According to HSE06, hexagonal-diamond Ge [P6_3/mmc, No. 194] has a computed gap between the highest occupied and lowest unoccupied levels of 0.115 eV.
According to PBE, a neutral Bi vacancy (site 1 of 3) in a sheet of Bi3SbTe6 (20-atom cell) (remark: doubtful: the cell, or its vacuum, may be too small for this result) has a computed gap between the highest occupied and lowest unoccupied levels of 0.000 eV.
At the HSE06@PBE level, a neutral nitrogen-on-aluminum antisite in AlGaN2 [P3m1, No. 156] (36-atom cell) (remark: doubtful) shows a computed gap between the highest occupied and lowest unoccupied levels of 2.114 eV.
At the PBEsol level, a neutral native aluminum interstitial in AlAs3Ga2 [P-4m2, No. 115] (24-atom cell) shows a computed gap between the highest occupied and lowest unoccupied levels of 0.000 eV.
According to PBE+D3(BJ), a neutral vacancy on the sulfur sublattice (site 2 of 3) in Mo2S3Se [Pmn2_1, No. 31] (24-atom cell) has a computed gap between the highest occupied and lowest unoccupied levels of 0.100 eV.
At the HSE06+D3(BJ) level, Sb substituting for Sn in 2H-SnS2 [P-3m1] (1 in 9) shows a computed gap between the highest occupied and lowest unoccupied levels of 0.146 eV and a largest on-site spin moment of 0.191 Bohr magnetons.
At the LDA level, Mo2S3Te [P3m1, No. 156] shows a computed gap between the highest occupied and lowest unoccupied levels of 0.200 eV.
At the PBEsol level, Ge3Si [Cm, No. 8] shows a computed gap between the highest occupied and lowest unoccupied levels of 0.042 eV.
According to PBE, gallium-site zinc (site 2 of 2) in As3Ga2In [P3m1, No. 156] (1 in 8) has a computed gap between the highest occupied and lowest unoccupied levels of 0.000 eV.
According to rev-vdW-DF2, SSe3SnZr [P3m1, No. 156] (under -1% of biaxial strain in the (0001) plane) has a computed gap between the highest occupied and lowest unoccupied levels of 0.182 eV.
According to PBE, a neutral Bi-on-Te antisite (next to 3 Ge) in a sheet of GeBi2Te4 (under +1% of biaxial strain in its plane, 28-atom cell) has a computed gap between the highest occupied and lowest unoccupied levels of 0.000 eV.
According to PBE+D4, AsIn3N2 [P6_3mc, No. 186] has a computed gap between the highest occupied and lowest unoccupied levels of 0.000 eV.